hydroxylated (101) face of α-cristobalite SiO2 with 4.9 OH nm⁻² present as single silanols, band of the umbrella of CH3 bonded to Si (3 modes per cell) at the reacting site before the step O-SiMe3* + GaMe3 → O-GaMe2* + SiMe4 (earlier: SiMe3(NMe2) binds at O-H and loses NMe2 as HNMe2), slab model with a cell area of 1.6 nm² | rev-vdW-DF2 (remark: not checked against measurements) | infrared intensity (per cell, field normal to the surface) 16 km/mol